First-principles data

compound  symmetry  functional  result
Al$_{2}$MoTi$_{5}$  P-4m2, #115  DFT-PBEsol  B$_{0}$ 135 GPa
AlNi$_{3}$Si$_{2}$  P6/mmm, #191  DFT-r2SCAN  D$_{calc}$ 5.59 g/cc; ΔE vs. competing phases 49 meV per atom; cohesive energy (E$_{coh}$) 4.98 eV per atom; N(E$_{F}$) 0.29 per eV per atom
Al$_{4}$SiC$_{4}$  Pnma, #62  DFT-r2SCAN  formation energy per atom -0.20 eV per atom
Sn$_{2}$NiTe$_{3}$  P2$_{1}$/m, #11  r2SCAN+rVV10  D$_{calc}$ 6.78 g/cc; ΔE vs. competing phases 47 meV per atom; cohesive energy (E$_{coh}$) 3.46 eV per atom; N(E$_{F}$) 0.26 per eV per atom
AgTaBa  Cmmm, #65  DFT-r2SCAN  volume per atom 31.0 Å³ per atom
Mg3MnScN4  I-4m2  DFT-r2SCAN  D$_{calc}$ 2.96 g/cc; ΔE vs. competing phases 272 meV per atom; cohesive energy (E$_{coh}$) 4.39 eV per atom
K4LiSn2N3  P41212  DFT-r2SCAN  calculated band gap 0.11 eV
MnSrO$_{2}$  P6$_{3}$mc, #186  DFT-r2SCAN  elastic shear modulus 33 GPa; modulus of elasticity in tension 88 GPa
MoTaO$_{4}$  P-42$_{1}$m, #113  r2SCAN+U  net magnetic moment μ 0.00 μB per atom
LiZnBeAlO4  I-4  r2SCAN+rVV10  volume per atom 9.3 Å³ per atom
RhB  P63/mmc  DFT-r2SCAN  centroid of the occupied rhodium d states -3.88 eV
Cu$_{3}$BaO$_{4}$  Cmmm, #65  DFT-HSE06  calculated minimum direct band gap 3.32 eV; D$_{calc}$ 5.41 g/cc; ΔE vs. competing phases -20 meV per atom